Simulation summary

## Ga<sub>3</sub>Al<sub>3</sub>P<sub>2</sub>Sb<sub>4</sub> (No. 156)
HSE06 results
formation energy: -0.27 eV per atom

## ScBi3S6 (R-3)
LDA results
formation energy: -0.78 eV per atom

## HgZn<sub>3</sub>SeS<sub>3</sub> (No. 25)
r2SCAN results
formation energy: -0.76 eV per atom

## SrCaS2O8 (R-3)
r2SCAN results
formation energy: -2.37 eV per atom